Task: estimate the PET-MAD-S 1.6+D3(BJ) (machine-learned potential) result for Zn2SeTe (R3m).
Answer: lowest optical phonon at the zone centre (negative if imaginary) 51.63 cm⁻¹

Task: estimate the DFT-PBE result for Mn$_3$Co$_3$Al$_2$N$_2$ (Pmmm) (lattice fixed to that of Mn$_3$Co$_3$Ga$_2$N$_2$).
Answer: density of states within about 0.2 eV of the Fermi level 0.786 states/eV per atom, spin polarisation near the Fermi level -1.45 % and largest spin moment on one atom 0.959 μB

Q: What does MACE-MPA-0 (machine-learned potential) give for AgCuTl$_2$S$_4$ (I-4)?
A: The elastic constant C44 is 20.61 GPa, the Poisson's ratio (Hill average) is 0.364, the longitudinal speed of sound in a polycrystal is 3.330 km/s, the transverse speed of sound in a polycrystal is 1.540 km/s and the elastic Debye temperature is 177.6 K.

Task: estimate the DFT-PBEsol result for InGa$_3$Al$_2$N$_6$ (P3m1) (biaxial ε$_∥$ = -2.25%, (0001) plane).
Answer: strain normal to the (0001) plane 1.194 %

Task: estimate the PET-OMAD-S (machine-learned potential) result for YSc$_2$GaN$_4$ (I4/mmm).
Answer: volume 11.7 Å³ per atom

Q: What does DFT-PBE give for YAgTi$_2$O$_6$ (I-42m)?
A: The formation energy is -2.67 eV per atom.

Task: estimate the PET-OMat-S (machine-learned potential) result for PbSe (Cmcm) (remark: doubtful: it includes the strain energy of another functional's geometry).
Answer: energy relative to the rocksalt structure 49.96 meV/atom

Task: estimate the PET-MAD-S 1.6 (machine-learned potential) result for Zn5S2Se2Te (I4mm).
Answer: formation energy -0.58 eV per atom